{"formula": "dried amorphous SiO2, with strained, exposed Si and 1.4 free OH per nm²", "case": "C atom (bonded to 2 H and 2 C; one of 2 alike) of intact adsorbed butanal, coverage 0.69 per nm²", "xc": "HSE06 ΔSCF on r²SCAN+rVV10 geometries", "remark": "not checked against measurements; one small patch, and a learned potential made the glass; the surface is metastable, as it has a lower form; at best metastable, as a reacted form is lower", "core-level C 1s binding-energy shift (relative to C bonded to 2 H and 2 C in gaseous butanal, 1.50 and 1.52 Å from its heavy neighbours) [eV]": 0.81}
{"formula": "bare Mo(110)", "case": "C atom (bonded to 3 H and Si; one of 3 alike) of intact adsorbed SiMe3(NEt2), coverage 0.89 per nm²", "xc": "RPBE ΔSCF on r²SCAN+rVV10 geometries", "remark": "not checked against measurements", "core-level C 1s binding-energy shift (relative to C bonded to 3 H and Si in gaseous SiMe3(NEt2), after adding the adsorbate-free surface's work function) [eV]": -0.81}
{"formula": "bare Ru(0001) slab", "case": "C atom (bonded to 2 H and 2 C, and to Ru of the surface) of intact adsorbed 3-hexyne, 0.99 nm⁻² coverage", "xc": "RPBE ΔSCF on r²SCAN+rVV10 geometries", "remark": "not checked against measurements", "core-level C 1s binding-energy shift (relative to C bonded to 2 H and 2 C in gaseous hexyne, after adding the adsorbate-free surface's work function) [eV]": -1.50}
{"formula": "hydroxylated monoclinic HfO2(-111), with 2.3 terminal OH and 2.3 bridging OH per nm²", "case": "C atom (in C12H14Hf; bonded to H, 2 C and Hf; one of 8 alike) of the adsorbed product of the step O-H* + O-Hf(MeCp)2(OMe)* → (O)2Hf(MeCp)2* + MeOH (earlier: Hf(MeCp)2Me(OMe) binds at O-H and loses Me as CH4), coverage 0.76 per nm²", "xc": "HSE06 ΔSCF on r²SCAN+rVV10 geometries", "remark": "not checked against measurements; the product may have lower forms", "core-level C 1s binding-energy shift (relative to C bonded to H, 2 C and Hf in gaseous Hf(MeCp)2Me(OMe), 1.42, 1.42 and 2.50 Å from its heavy neighbours) [eV]": -0.07}
{"formula": "bare TiN (100) substrate", "case": "C atom (bonded to 2 H and 2 C; one of 2 alike) of intact adsorbed (benzene)(1,3-cyclohexadiene)ruthenium, 0.86 nm⁻² coverage", "xc": "r²SCAN ΔSCF on r²SCAN+rVV10 geometries", "remark": "not checked against measurements; partly dissociated, with a bond stretched by over 18%; the hole is probably overscreened in this small cell; a charge-transfer final state, so the main line may lie higher", "core-level C 1s binding-energy shift (relative to C bonded to 2 H and 2 C in gaseous Ru(C6H6)(chd), after adding the adsorbate-free surface's work function) [eV]": -1.33, "final-state (screening) part of the C 1s shift (relative to C bonded to 2 H and 2 C in gaseous Ru(C6H6)(chd), after adding the adsorbate-free surface's work function) [eV]": -1.51}
{"formula": "β-Si3N4 (0001) facet functionalized with NH2 at 6.0/nm² and NH at 6.0/nm²", "case": "C atom (bonded to 3 H and C; one of 2 alike) of intact adsorbed ZnEt2, 0.67 nm⁻² coverage", "xc": "PBEsol ΔSCF on r²SCAN+rVV10 geometries", "remark": "not checked against measurements", "core-level C 1s binding-energy shift (relative to C bonded to 3 H and C in gaseous ZnEt2) [eV]": -1.80}
{"formula": "Si", "case": "substitutional Te adjacent to interstitial C, charge +2, atom: C with 4 Si at 1.80 to 1.95 Å, part of the defect", "xc": "HSE06 ΔSCF on r²SCAN geometries", "remark": "such values missed their lab check; one k-point can split like atoms by about 0.3 eV", "core-level C 1s binding-energy shift (relative to C on Si's site at charge 0) [eV]": -0.48}
{"formula": "bare Co(0001)", "case": "C atom (in C8H10O2Ru; bonded to O and Ru, and to 3 Co of the surface; one of 2 alike) of the adsorbed product of the step Ru(dmbd)(CO)3 → Ru(dmbd)(CO)2* + CO* (dmbd = 2,3-dimethylbutadiene), coverage 1.19 per nm²", "xc": "RPBE ΔSCF on r²SCAN+rVV10 geometries", "remark": "not checked against measurements; the product may have lower forms", "core-level C 1s binding-energy shift (relative to C bonded to O and Ru in gaseous Ru(dmbd)(CO)3, after adding the adsorbate-free surface's work function) [eV]": -2.62}
{"formula": "bare RuAl (110) substrate", "case": "C atom (in CH3; bonded to 3 H, and to 2 Ru of the surface) of reacted SiMe3Cl (split into C2H6Si (on Ru), CH3 (on Ru) and Cl (on Al and Ru)), 1.00 nm⁻² coverage", "xc": "PBEsol ΔSCF on r²SCAN+rVV10 geometries", "remark": "not checked against measurements; other products may be lower", "core-level C 1s binding-energy shift (relative to C bonded to 3 H and Si in gaseous SiMe3Cl, after adding the adsorbate-free surface's work function) [eV]": -1.43}
{"formula": "Ir(111) surface with a 1/4 ML (2×2) oxygen overlayer in fcc hollow sites", "case": "C atom (bonded to H and 2 C, and to Ir of the surface; C-C 1.42 to 1.51 Å, C-surface Ir 2.17 Å; one of 3 alike) of intact adsorbed benzene, 0.98 nm⁻² coverage", "xc": "RPBE ΔSCF on r²SCAN+rVV10 geometries", "remark": "not checked against measurements; a bond of the surface opens", "core-level C 1s binding-energy shift (relative to C bonded to H and 2 C in gaseous C6H6, after adding the adsorbate-free surface's work function) [eV]": -0.85}
{"formula": "C", "sg": "Fd-3m", "case": "Mg on C's site, charge -2, atom: C with 3 C at 1.48 Å and 1 Mg at 1.83 Å, 1.8 Å from the defect", "xc": "HSE06 ΔSCF on r²SCAN geometries", "remark": "such values missed their lab check", "core-level C 1s binding-energy shift (relative to the perfect crystal) [eV]": -4.86}
{"formula": "4H-SiC", "sg": "P63mc", "case": "B on C's site next to P on Si's site, 4H polytype, charge 0, on the C site with 4 Si at 1.89 Å and the Si site with 4 C at 1.88 to 1.89 Å, atom: C with 1 P at 1.84 Å and 3 Si at 1.91 to 1.92 Å, 1.8 Å from the defect", "xc": "r²SCAN ΔSCF", "remark": "such values missed their lab check", "core-level C 1s binding-energy shift (relative to the same site in the perfect crystal) [eV]": 0.60, "core-level C 1s binding-energy shift (relative to the mean over C's sites in the perfect crystal) [eV]": 0.57, "initial-state part of the C 1s shift (relative to the same site in the perfect crystal) [eV]": 0.69, "final-state (screening) part of the C 1s shift (relative to the same site in the perfect crystal) [eV]": -0.09}
{"formula": "bare NiAl (110) substrate", "case": "C atom (in C3NiO3; bonded to O and Ni, and to Ni of the surface; one of 2 alike) of reacted Ni(CO)4 (split into C3NiO3 (on Al and Ni) and CO (on Ni)), 1.08 nm⁻² coverage", "xc": "RPBE ΔSCF on r²SCAN+rVV10 geometries", "remark": "not checked against measurements; other products may be lower", "core-level C 1s binding-energy shift (relative to C bonded to O and Ni in gaseous Ni(CO)4, after adding the adsorbate-free surface's work function) [eV]": -3.33}
{"formula": "hydroxylated wurtzite ZnO(0001), with 5.6 bridging OH per nm²", "case": "C atom (bonded to 3 H and O) of intact adsorbed MeOH, coverage 0.92 per nm²", "xc": "r²SCAN ΔSCF on r²SCAN+rVV10 geometries", "remark": "not checked against measurements; the slab has an unscreened polarization field; a bond of the surface opens", "core-level C 1s binding-energy shift (relative to C bonded to 3 H and O in gaseous MeOH) [eV]": -2.24, "initial-state part of the C 1s shift (relative to C bonded to 3 H and O in gaseous MeOH) [eV]": -0.59, "final-state (screening) part of the C 1s shift (relative to C bonded to 3 H and O in gaseous MeOH) [eV]": -1.65}
{"formula": "bare Rh(111) slab", "case": "C atom (bonded to 2 H, C and S) of intact adsorbed EtSH, 1.01 nm⁻² coverage", "xc": "RPBE ΔSCF on r²SCAN+rVV10 geometries", "remark": "not checked against measurements; at best metastable, as a reacted form is lower", "core-level C 1s binding-energy shift (relative to C bonded to 2 H, C and S in gaseous EtSH, after adding the adsorbate-free surface's work function) [eV]": -1.50}
{"formula": "bare W(110) slab", "case": "C atom (bonded to H and 2 C, and to 2 W of the surface) of intact adsorbed Ru(EtCp)2, 0.88 nm⁻² coverage", "xc": "r²SCAN ΔSCF on r²SCAN+rVV10 geometries", "remark": "not checked against measurements; partly dissociated, with a bond stretched by over 18%", "core-level C 1s binding-energy shift (relative to C bonded to H, 2 C and Ru in gaseous Ru(EtCp)2, 1.43, 1.43 and 2.18 Å from its heavy neighbours, after adding the adsorbate-free surface's work function) [eV]": -0.20, "initial-state part of the C 1s shift (relative to C bonded to H, 2 C and Ru in gaseous Ru(EtCp)2, 1.43, 1.43 and 2.18 Å from its heavy neighbours, after adding the adsorbate-free surface's work function) [eV]": 2.40, "final-state (screening) part of the C 1s shift (relative to C bonded to H, 2 C and Ru in gaseous Ru(EtCp)2, 1.43, 1.43 and 2.18 Å from its heavy neighbours, after adding the adsorbate-free surface's work function) [eV]": -2.60}